Computed values

BEEF-vdW gives a neutral tantalum vacancy (V_Ta) in Pt2SSe5Ta in Cm, monoclinic (36-atom cell, from the pure elements) (remark: doubtful: it includes the strain energy of another functional's geometry) an E_form of 1.88 eV.

HSE06 hybrid DFT gives a neutral titanium-on-nickel antisite (Ti_Ni) (8-fold site) in Ni2Te3Ti in P21/m, monoclinic (24-atom cell, from the pure elements) (remark: doubtful: it includes the strain energy of another functional's geometry) an E_form of -1.44 eV.

AM05 predicts that a neutral selenium vacancy (V_Se) in Pb4SSeTe2 in R-3m, rhombohedral (32-atom cell, from the pure elements) (remark: doubtful: it includes the strain energy of another functional's geometry) has an E_form of 2.50 eV.

DFT (PBEsol) predicts that a neutral titanium vacancy (V_Ti) (next to 2 In and 10 Ti) in InTi5 in P-62m, hexagonal (36-atom cell, In-rich) has an E_form of 1.88 eV.

r²SCAN+D3(BJ) predicts that a neutral aluminum vacancy (V_Al) in Al2Se5 in C2/m, monoclinic (42-atom cell, Se-rich) (remark: doubtful: the cell's symmetry or starting geometry may have kept it from a lower structure) has an E_form of 2.06 eV.

DFT (PBEsol) gives a neutral magnesium vacancy (V_Mg) (site 2 of 2) in Mg2O6SnZr in R3, rhombohedral (40-atom cell, from the pure elements) an E_form of 8.72 eV.

PET-OMat-S (machine-learned potential) predicts that a neutral germanium vacancy (V_Ge) (site 1 of 3) in Ge7Ni12Pd2 in P-6, hexagonal (42-atom cell, from the pure elements) has an E_form of 2.48 eV.

HSE06 hybrid DFT gives a neutral lead vacancy (V_Pb) in Pb3Zr5 in P63/mcm, hexagonal (32-atom cell, Pb-rich) (remark: doubtful: it includes the strain energy of another functional's geometry) an E_form of 3.69 eV.

DFT (PBEsol) predicts that a neutral aluminum-on-tin antisite (Al_Sn) in Al2La5Sn in I4/mcm, tetragonal (32-atom cell, from the pure elements) has an E_form of 1.42 eV.

DFT (PBEsol) predicts that a neutral hafnium vacancy (V_Hf) (site 2 of 3) in C2Hf5N4Ti in P-3m1, trigonal (36-atom cell, from the pure elements) has an E_form of 2.82 eV.

r2SCAN meta-GGA predicts that a neutral iron vacancy (V_Fe) (next to 6 Fe and 2 Ni) in Co2Fe5Ni in Pm, monoclinic (32-atom cell, from the pure elements) has an E_form of 1.77 eV.

DFT-LDA predicts that a neutral gallium vacancy (V_Ga) (site 2 of 4) in AgGa9In2 in P4/mmm, tetragonal (24-atom cell, from the pure elements) (remark: doubtful: it includes the strain energy of another functional's geometry) has an E_form of 0.34 eV.